Computed values

ωB97M-V//r2SCAN+rVV10 gives the reaction GaH(g) → GaH* (adsorption of a growth species) on clean GaN(0001)-2×2 with Ga adatoms (1.05 nm² cell) (remark: not checked against measurements) an adsorption energy E(surface + adsorbate) − E(surface) − E(free adsorbate) of -2.58 eV. PBEsol ΔSCF on r2SCAN+rVV10 geometries gives an N atom (in C6H18N3Si; bonded to 2 C and Si; N-C 1.42 to 1.46 Å, N-Si 1.81 Å) of reacted SiH(NMe2)3 (split into C6H18N3Si (on Ru) and H (on Ru)) on bare RuAl(110) (coverage 1.00 per nm²) (remark: its lab check passed, but had no case like this; other products may be lower) an E<sub>B</sub>(N 1s) (E<sub>F</sub> = 0, calibrated to one experimental line) of 398.30 eV. r2SCAN + Landauer transport predicts that O at the symmetric Σ11 (113)[1-10] tilt GB in face-centered cubic Rh (interstitial, 2.78 solute atoms per nm²) (remark: this method missed its lab check on pure metals' clean boundaries) has a solute-induced increase in specific grain boundary resistance of 0.1 fΩ m², a specific resistance of 0.294 fΩ m², a ⟨R⟩, average electron reflection probability of 41.0 % and a Landauer–Büttiker conductance per unit area of 1.393 ×10¹⁵ S/m². HSE06 on r2SCAN geometries predicts that an O atom (bonded to 3 In, 1 Ga and 1 Zn; 3.89 Å from the defect) at interstitial H (charge +1; as a hydroxyl; nearest metals Zn at 2.2 Å, Ga at 2.4 Å, In at 2.7 Å, Ga at 2.8 Å and In at 2.9 Å) in non-crystalline InGaZnO<sub>4</sub> (remark: such values missed their lab check; a learned potential made the glass) has a ¹⁷O C_Q of 0.85 MHz. r2SCAN+rVV10 predicts that h-BN-like ZnO with 25% Mg substitution on the cation sublattice, layers constrained to be planar (stress-free, one quasi-random Zn36Mg12O48 cell) has a volume/cation of 22.25 Å3 and a c/a lattice parameter ratio of 1.269. r2SCAN ΔSCF on r2SCAN+rVV10 geometries gives a C atom (in CH3; bonded to 3 H, and to Si of the surface) of reacted AlMe2(OiPr) (split into C4H10AlClO (with Cl from the slab, with no bond to the surface) and CH3 (on Si)) on 2×1-reconstructed Si(100) slab with both atoms of every dimer singly Cl-terminated (coverage 0.85 per nm²) (remark: its lab check passed, but had no case like this; other products may be lower) a BE(C 1s) relative to E<sub>vac</sub> of the surface prior to adsorption (single-line experimental calibration) of 289.33 eV. transition-state theory on HSE06-D3(BJ)//r2SCAN+rVV10 gives the reaction N-H* + RuCp2 → N-Ru(C5H5)* + CpH (RuCp2 = bis(cyclopentadienyl)ruthenium) on a-Si<sub>3</sub>N<sub>4</sub> with 4.3 NH<sub>2</sub>/nm² and 4.3 NH/nm² (1.16 nm² cell, gas at 10 Pa) (remark: r2SCAN+rVV10 missed its lab check on sticking probabilities; its edge-sharing tetrahedra may be unusually reactive; one patch of a glass that a learned potential made; the slab has a lower form) an activation energy of the reaction from the adsorbed state, from the local Arrhenius slope at 250 °C of 2.61 eV, a log10 k<sub>fwd</sub> (k<sub>fwd</sub> in s⁻¹, adsorbed reactant) at 250 °C of -13.2, a log10 of the back-reaction rate constant in s⁻¹ at 250 °C of 7.3 and a log10 of the reactive sticking probability at 250 °C of -22.2. harmonic transition-state theory on optB88-vdW//rev-vdW-DF2 gives the F-transfer step from adsorbed Zn(C<sub>2</sub>H<sub>5</sub>)<sub>2</sub>F to the Mo(110) surface, Zn(C<sub>2</sub>H<sub>5</sub>)<sub>2</sub>F* → Zn(C<sub>2</sub>H<sub>5</sub>)<sub>2</sub>* + F* (remark: the same calculation in rev-vdW-DF2 missed its lab check on barriers; a bond is so stretched that an adsorbate may be little more than its pieces; the path may not begin at the reactant's pose; no saddle was found on the path) a 200 °C forward rate constant, log10(k/s⁻¹) of 12.9, a 300 °C forward rate constant, log10(k/s⁻¹) of 13.0 and a 400 °C forward rate constant, log10(k/s⁻¹) of 13.1.